First-principles data

crystal & system & functional & shortest Zr-C distance [Å] & shortest Zr-N distance [Å] \\
\hline
gaseous Zr(vinyl)(NMe2)3⁺ & doublet, rearranged, cation of: tris(dimethylamido)(vinyl)zirconium & ωB97X-D3(BJ) & 2.178 & 1.997 \\